Calculated properties

Formula & Symmetry & Case & Functional & Remark & Result \\
\hline
cuprite cuprous oxide & - & interstitial Ti ($\mathrm{Ti_{i}}$) & r2SCAN with HSE06 band edges & a lower state may be missing; spin-orbit coupling matters here, and is left out; less sure for a partly filled d or f shell; a charge may not be stable; an unsure finite-size correction & transition level above valence band (+3/+2) 0.28 eV; transition level below conduction band (+3/+2) 1.75 eV \\
m-zirconia & - & W substituting for Zr ($\mathrm{W_{Zr}}$) & G0W0 from r2SCAN + r2SCAN relaxation energies & spin-orbit coupling matters here, and is left out; less sure for a partly filled d or f shell; a charge may not be stable; the host's gap may be too narrow; not converged with the cell's size; not checked against measurements & transition level above valence band (-1/-2) 5.36 eV \\
monolayer puckered SnSe (free-standing) containing Sn_Se & - & - & dielectric-dependent range-separated hybrid r2SCAN & an unsure charge correction; such values missed their lab check & transition level above valence band (+2/0) 0.59 eV; transition level below conduction band (+2/0) 1.60 eV; transition level relative to the vacuum level (+2/0) -4.49 eV \\
wurtzite AlN & P63mc & Ca on Al's site, net spin 1 μB at charge 0 and 0 μB at charge -1 & DD-r2SCAN & - & transition level above valence band (0/-1) 1.56 eV; transition level below conduction band (0/-1) 5.09 eV \\
tetragonal perovskite barium titanate & - & interstitial F ($\mathrm{F_{i}}$) & DD-RSH-CAM & the perfect host is probably unstable at 0 K; a lower state may be missing; the guest may have taken a host atom's site; this method missed its lab check & transition level above valence band (+2/+1) 1.29 eV; transition level below conduction band (+2/+1) 3.06 eV \\
YAG garnet & - & B substituting for O ($\mathrm{B_{O}}$) & r2SCAN with HSE06 band edges & an unsure finite-size correction; the host's gap may be too narrow & transition level above valence band (+5/+3) 2.78 eV; transition level below conduction band (+5/+3) 3.47 eV; transition level above valence band (+3/+2) 3.84 eV; transition level below conduction band (+3/+2) 2.41 eV \\
alpha-quartz SiO2 & P3221 & Nb on Si's site, net spin 1 μB at charge 0 and 2 μB at charge -1 & hybrid DFT (HSE06) & - & transition level above valence band (0/-1) 6.74 eV; transition level below conduction band (0/-1) 1.08 eV \\
ordered Sc$_{0.125}$Al$_{0.875}$N & Cm & W substituting for Sc ($\mathrm{W_{Sc}}$), atomically ordered alloy & hybrid DFT (HSE06) & spin-orbit coupling matters here, and is left out; less sure for a partly filled d or f shell; the host's gap may be too narrow & transition level above valence band (+3/+2) 1.95 eV; transition level below conduction band (+3/+2) 3.42 eV; transition level above valence band (+2/+1) 2.57 eV; transition level below conduction band (+2/+1) 2.81 eV; transition level above valence band (+1/0) 4.15 eV; transition level below conduction band (+1/0) 1.22 eV \\
gallium antimonide & - & interstitial Na ($\mathrm{Na_{i}}$) & r2SCAN+rVV10 with HSE06 band edges + a hydrogenic model with r2SCAN's band mass & an unsure finite-size correction; a lower state may be missing; spin-orbit coupling matters here, and is left out & transition level above valence band (+1/0) 0.88 eV; transition level below conduction band (+1/0) 0.00 eV \\
N adatom on a freestanding h-BN monolayer & - & - & r2SCAN+rVV10 & such values missed their lab check & transition level above valence band (+1/0) -0.18 eV; transition level relative to the vacuum level (+1/0) -6.22 eV; transition level above valence band (0/-1) 2.00 eV; transition level relative to the vacuum level (0/-1) -4.05 eV \\
gallium nitride & - & Pd substituting for Ga ($\mathrm{Pd_{Ga}}$), spin state with total moment 2 μB for defect charge -1 and 1 μB for defect charge -2 & hybrid DFT (HSE06) & - & transition level above valence band (-1/-2) 2.98 eV; transition level below conduction band (-1/-2) 0.23 eV \\
disilicon dinitride oxide & Cmc2$_{1}$ & Ti substituting for Si ($\mathrm{Ti_{Si}}$) & r2SCAN with HSE06 band edges & less sure for a partly filled d or f shell; the host's gap may be too narrow; this method missed its lab check & transition level above valence band (0/-1) 4.66 eV; transition level below conduction band (0/-1) 1.95 eV \\
monoclinic hafnium oxide & - & S substituting for O ($\mathrm{S_{O}}$), O site type: 3 × Hf at mean 2.08 Å, spin polarization 0 μB at q = +6 and 1 μB at q = +5, metastable minimum used for q = +5 & DFT (r2SCAN) & it has rearranged away from the named sites; the same atoms are lower as another defect; one charge is never the lowest (negative U); an unsure charge correction; this method missed its lab check & transition level above valence band (+6/+5) 1.91 eV; transition level below conduction band (+6/+5) 2.67 eV \\
W-substitutional Zr in freestanding ML 2H-WSe$_{2}$ & - & - & rev-vdW-DF2 & such values missed their lab check & transition level above valence band (-1/-2) 1.34 eV; transition level below conduction band (-1/-2) 0.26 eV; transition level relative to the vacuum level (-1/-2) -3.97 eV \\
a-InGaZnO (In:Ga:Zn = 5:1:6) with one O atom replaced by N & - & original O-site coordination: Ga, Zn and In at 1.82, 1.85 and 2.06 Å, respectively & DFT (r2SCAN) & a learned potential made the glass; not checked against measurements, and a related check on crystals missed; one site in one model & transition level above valence band (+1/-1) 0.61 eV \\
4H-silicon carbide & P6$_{3}$mc & Mn substituting for Si ($\mathrm{Mn_{Si}}$), quasi-cubic Si site, spin moment 3 μB in charge state 0 and 4 μB in charge state -1 & DD-r2SCAN & - & transition level above valence band (0/-1) 1.67 eV; transition level below conduction band (0/-1) 1.84 eV \\
zinc-blende ZnSe & F-43m & interstitial B & hybrid DFT (HSE06) & a lower state may be missing; a charge may not be stable; the host's gap may be too narrow; this method missed its lab check & transition level above valence band (+1/0) 1.99 eV; transition level below conduction band (+1/0) 0.43 eV; transition level above valence band (0/-1) 2.21 eV; transition level below conduction band (0/-1) 0.21 eV \\
O adatom on free-standing monolayer GaSe & - & - & dielectric-dependent range-separated hybrid r2SCAN & the same atoms are lower as another defect; a charge is only barely stable; such values missed their lab check & transition level above valence band (0/-1) 3.55 eV; transition level below conduction band (0/-1) 0.19 eV; transition level relative to the vacuum level (0/-1) -3.25 eV; transition level above valence band (-1/-2) 3.61 eV; transition level below conduction band (-1/-2) 0.13 eV; transition level relative to the vacuum level (-1/-2) -3.18 eV \\
HfZrO4 & P21 & C on O's site, an ordered alloy, on the 2a site with 2 Zr + 2 Hf + 4 O neighbours at a mean 2.38 Å & G0W0 from r2SCAN + r2SCAN relaxation energies & an unsure finite-size correction; the host's gap may be too narrow; not converged with the cell's size; not checked against measurements & transition level above valence band (+6/+4) 2.34 eV \\
interstitial Mo in amorphous Si$_{4}$O$_{5}$N$_{2}$ & - & most stable site in each amorphous cell, cell-averaged & DFT (r2SCAN) & not checked against measurements; a learned potential made the glass; inside a band & transition level above valence band (+3/+2) -0.11 eV \\
zinc oxide & - & interstitial Cr ($\mathrm{Cr_{i}}$) & DD-RSH-CAM & a lower state may be missing; less sure for a partly filled d or f shell; a charge may not be stable; the host's gap may be too wide; this method missed its lab check & transition level above valence band (+4/+3) 0.22 eV; transition level below conduction band (+4/+3) 3.72 eV \\
wurtzite beryllium oxide & P6$_{3}$mc & Sb substituting for Be ($\mathrm{Sb_{Be}}$) & DD-RSH-CAM & not converged with the cell's size; an unsure finite-size correction; the host's gap may be too wide & transition level above valence band (-3/-5) 10.37 eV; transition level below conduction band (-3/-5) 1.30 eV \\
alpha-alumina & R$\bar{3}$c & interstitial Cu ($\mathrm{Cu_{i}}$) & hybrid DFT (HSE06) & a lower state may be missing; the carriers may be the host's own; less sure for a partly filled d or f shell; the host's gap may be too narrow; this method missed its lab check & transition level above valence band (+3/+2) 0.76 eV; transition level below conduction band (+3/+2) 7.35 eV; transition level above valence band (+2/+1) 2.77 eV; transition level below conduction band (+2/+1) 5.34 eV; transition level above valence band (+1/-1) 7.22 eV; transition level below conduction band (+1/-1) 0.89 eV \\
ordered PbZr$_{0.5}$Ti$_{0.5}$O$_{3}$ & R3m & P substituting for O ($\mathrm{P_{O}}$), 9b site bonded to 1 Zr, 1 Ti and 1 Pb, average bond length 2.19 Å & r2SCAN with HSE06 band edges & the host's gap is unsure; this method missed its lab check & transition level above valence band (+3/-1) 2.30 eV; transition level below conduction band (+3/-1) 1.58 eV \\
paratellurite (tellurium dioxide) & - & interstitial Cu ($\mathrm{Cu_{i}}$) & DD-RSH-CAM & a lower state may be missing; less sure for a partly filled d or f shell; a charge may not be stable; the carriers may be the host's own; the host's gap may be too wide; this method missed its lab check & transition level above valence band (+3/+2) 0.27 eV; transition level below conduction band (+3/+2) 4.66 eV \\
beta-gallium oxide & - & interstitial Cr ($\mathrm{Cr_{i}}$) & r2SCAN with HSE06 band edges & a lower state may be missing; less sure for a partly filled d or f shell; an unsure finite-size correction; the host's gap may be too narrow & transition level above valence band (+4/+3) 1.22 eV; transition level below conduction band (+4/+3) 2.98 eV; transition level above valence band (+3/+1) 3.73 eV; transition level below conduction band (+3/+1) 0.46 eV \\
rutile tin dioxide & P4$_{2}$/mnm & F-N pair ($\mathrm{F_{O}}$–$\mathrm{N_{O}}$), most stable configuration of each charge state & hybrid DFT (HSE06) & not checked against measurements & transition level above valence band (+1/0) 1.90 eV; pressure coefficient of the transition level's height above the valence band (+1/0) 0 meV/GPa; pressure coefficient of the transition level's depth below the conduction band (+1/0) 55 meV/GPa \\
Sb adatom on free-standing monolayer GaS & - & - & r2SCAN+rVV10 & such values missed their lab check & transition level above valence band (0/-1) 2.82 eV; transition level below conduction band (0/-1) -0.01 eV; transition level relative to the vacuum level (0/-1) -3.68 eV \\
Cl-for-O substitution in a freestanding monolayer of BiOCl & - & - & rev-vdW-DF2 & the same atoms are lower as another defect; such values missed their lab check & transition level above valence band (+1/0) 2.71 eV; transition level below conduction band (+1/0) 0.04 eV; transition level relative to the vacuum level (+1/0) -4.95 eV; transition level above valence band (0/-1) 2.88 eV; transition level below conduction band (0/-1) -0.12 eV; transition level relative to the vacuum level (0/-1) -4.78 eV \\
zinc-blende Ge$_{0.5}$Si$_{0.5}$ & - & Ni substituting for Si ($\mathrm{Ni_{Si}}$) & r2SCAN with HSE06 band edges & less sure for a partly filled d or f shell; this method missed its lab check & transition level above valence band (0/-1) 0.57 eV; transition level below conduction band (0/-1) 0.52 eV \\
alpha-silicon nitride & - & Cr substituting for Si ($\mathrm{Cr_{Si}}$), at the 6c position, 4 × N at ⟨d⟩ = 1.74 Å & DD-RSH-CAM & a lower state may be missing; less sure for a partly filled d or f shell; a charge may not be stable; the carriers may be the host's own; this method missed its lab check & transition level above valence band (-2/-4) 7.07 eV; transition level below conduction band (-2/-4) 0.18 eV \\
diamond (carbon) & - & vacancy-H pair ($\mathrm{V_{C}}$–$\mathrm{H_{i}}$), most stable configuration of each charge state & DD-r2SCAN & - & transition level above valence band (0/-1) 2.58 eV; pressure coefficient of the transition level's height above the valence band (0/-1) -3 meV/GPa; pressure coefficient of the transition level's depth below the conduction band (0/-1) 8 meV/GPa \\